DFT results

When ordered Mg0.5Zn0.125Cd0.375S (P1, no. 1) is calculated with SG4 (remark: doubtful: it includes the strain energy of another functional's geometry), the formation energy per atom is -0.95 eV atom⁻¹.

When chalcopyrite MgSiP2 (I-42d, no. 122) is calculated with LDA, the formation energy per atom is -0.43 eV atom⁻¹.

We ran PBEsol on MnFe3Co10 (Pm, no. 6) (remark: doubtful) and found that its formation energy per atom is 0.04 eV atom⁻¹.

We ran LAK on ordered Ta0.5Nb0.5Pd3 (P-6m2, no. 187) and found that its formation energy per atom is -0.30 eV atom⁻¹.

We ran PET-OMat-S (machine-learned potential) on Sr2MgAu (P4/mmm, no. 123) and found that its formation energy per atom is -0.39 eV atom⁻¹.

When TaSe2 (C2/m, no. 12) is calculated with rVV10, the formation energy per atom is -0.73 eV atom⁻¹.

When CsRbPdSe2 (C2/m) is calculated with PBEsol, the formation energy per atom is -0.90 eV atom⁻¹.

When ordered Ba0.5Sr0.5AuSn (Imm2, no. 44) is calculated with r2SCAN (remark: doubtful: it includes the strain energy of another functional's geometry), the formation energy per atom is -0.74 eV atom⁻¹.

When FeCo3Pd2 (P3m1, no. 156) is calculated with HSE06 (remark: doubtful: it includes the strain energy of another functional's geometry), the formation energy per atom is -0.14 eV atom⁻¹.

We ran PBEsol on SrLa2Cu6 (P6/mmm, no. 191) and found that its formation energy per atom is -0.10 eV atom⁻¹.

We ran rev-vdW-DF2 on ordered MoTe1.5S0.5 (Cm, no. 8) and found that its formation energy per atom is -0.43 eV atom⁻¹.

When palmierite-type Ba3Nb2O8 (R-3m, no. 166) is calculated with r2SCAN, the formation energy per atom is -3.22 eV atom⁻¹.